First-principles data

Formula  Symmetry  Case  Method  Remark  Result
AlGa₂LaMg  I4̄m2  neutral Al_Mg defect, 25-atom simulation cell, with respect to the elemental phases  OFR2  doubtful: it includes the strain energy of another functional's geometry  formation energy E_f 0.0 eV
Sc₆As₅Se  C2/m  neutral Se_As defect (site 3 of 3), 36-atom supercell  r2SCAN+rVV10  -  average DOS within approximately ±0.4 eV of the Fermi level 0.250 states/eV per atom
GaY₆Sb₂  P6̄2m  (101̄0) face, 21.2-Å-thick slab  SG4  -  computed VBM–CBM gap 0.0 eV
ZnAgAu₂  -  (110) surface slab, ~10 Å thick  HSE03  -  computed VBM–CBM gap 0.0 eV
TaLaO₄  Cmc2₁  Cd_Ta defect, substituted fraction x = 1/4  DD-r2SCANH  doubtful  computed maximum bandgap in the neighbourhood of the Fermi energy 2.593 eV
Al₃ZnSc₂  P6₃/mmc  (101̄0) face, 9.2-Å-thick slab  SG4  -  average DOS within approximately ±0.2 eV of the Fermi level 0.869 states/eV per atom
Au₂PdMg₈  Immm  (001) face, 6.2-Å-thick slab  HSE  -  computed VBM–CBM gap 0.0 eV
PtSrAs  I4₁md  (110) face, 13.6-Å-thick slab  DFT-LDA  doubtful: it includes the strain energy of another functional's geometry  surface energy σ 1.0 J/m^2
thortveitite-type In₂Ge₂O₇  C2/m  B_Ge defect, substituted fraction x = 1/6  GGA-PBEsol  -  ΔE_sub 0.8 eV
Zn₃ScMg  Cmcm  (001) face, 8.7-Å-thick slab  r²SCAN  -  surface energy σ 1.4 J/m^2
AlFe₂CrB₄  Pmmm  Ge_Al defect, substituted fraction x = 1/4  WC  -  average DOS within approximately ±0.4 eV of the Fermi level 0.523 states/eV per atom; spin polarisation of the electronic states near the Fermi level 3.82 %; net spin magnetisation per cell 11.75 Bohr magnetons; maximum atom-resolved spin moment 1.280 Bohr magnetons
Sn₂Zn₃CuPt  P6₃/mmc  -  r²SCAN  -  a-axis length 4.301 Å; lattice parameter c 15.37 Å